formula & space group & case & theory & remark & result \\
\hline
dehydrated amorphous SiO$_{2}$ with strained, exposed Si sites and 1.4 free OH/nm² & - & O atom (bonded to Mo) of intact adsorbed MoOCl4, coverage 0.69 per nm² & PBEsol ΔSCF on r2SCAN+rVV10 geometries & not checked against measurements; one small patch, and a learned potential made the glass; the surface is metastable, as it has a lower form; at best metastable, as a reacted form is lower; less sure, as electrons probably drifted into a level that the hole pulls down & O 1s BE shift (reference: O attached to Mo in MoOCl$_{4}$ vapor) -0.65 eV \\
a-Al$_{2}$O$_{3}$ (F coverage: 7.2 nm⁻²) & - & MoO2Cl2 adsorbed on a full inhibitor layer of aniline (bound by aniline → aniline*; 0.9 per nm²), 1.11 nm² cell, gas at 10 Pa & transition-state theory on optB88-vdW//r2SCAN+rVV10 & not checked against measurements; one patch of a glass that a learned potential made; the slab has a lower form; with estimated vibrations & log10 θ$_{eq}$ of the intact molecule at 400 °C, neglecting reactions -6.3 \\
free-standing (100) slab of monoclinic (P21/c) HfO$_{2}$ with 5 cation layers & - & bare & HSE06 on r2SCAN+rVV10 geometries & not checked against measurements; the k-mesh can miss a band edge & electron affinity (E$_{vac}$ − bulk E$_{C}$), higher-E$_{vac}$ face 3.03 eV; electron affinity E$_{vac}$ − E$_{C}$ (bulk E$_{C}$, lower of the two faces' vacuum levels) 2.75 eV \\
gas-phase dissociative ionization e⁻ + GeCl4(NMe3) → GeCl3(NMe3) + Cl⁺ + 2 e⁻ & - & - & r2SCAN-D4//ωB97X-D3(BJ) & not checked against measurements & thermochemical threshold E$_{th}$(0 K) 16.14 eV \\
CH3CC adsorbed on Ru(0001) & - & - & rev-vdW-DF2 & - & closest C(ads)–Ru(surf) contact 1.97 Å; largest C-C bond length inside the adsorbate 1.50 Å; C–H bond length in the adsorbate 1.10 Å \\
hafnium carbide & Fm$\bar{3}$m & interstitial Cu atom & PBEsol on r2SCAN geometries & not checked against measurements & E$_{sol}$(Cu) vs. bulk Cu 5.54 eV \\
gaseous SO(OH) & - & name: hydroxooxosulfur & binary-encounter-Bethe (BEB) theory on Hartree-Fock orbitals with an ωB97M-V threshold & not checked against measurements & total electron ionization (EI) cross-section maximum 5.79 Å²; incident electron energy at maximum ionization cross section 90 eV \\
gas-phase dissociative ionization e⁻ + TiCl4(NMe3) → TiCl4 + NMe3⁺ + 2 e⁻ & - & - & ωB97M-V//ωB97X-D3(BJ) & not checked against measurements & thermochemical threshold E$_{th}$(0 K) 8.45 eV \\